When HfNbF<sub>6</sub> (Fm-3m) is calculated with LDA (remark: doubtful: a missing or small moment may come from starting with too little spin, or none), the density of states within about 0.2 eV of the Fermi level is 1.127 states/eV per atom.
We ran r²SCAN+rVV10 on Hf<sub>2</sub>Sn (I4/mmm) and found that its density of states within about 0.2 eV of the Fermi level is 0.451 states/eV per atom and its mean Fermi velocity is 3.528 10⁵ m/s.
When KLiSO4 (F-43m) is calculated with MACE-MPA-0 (machine-learned potential), the shear modulus (Hill average) is 10.27 GPa, the Young's modulus (Hill average) is 28.66 GPa, the elastic constant C11 is 48.00 GPa, the elastic constant C12 is 44.09 GPa, the elastic constant C44 is 25.64 GPa and the Poisson's ratio (Hill average) is 0.395.
We ran GAM on Ga3AlAs2Sb2 (R3m) and found that its energy of formation is -0.08 eV per atom.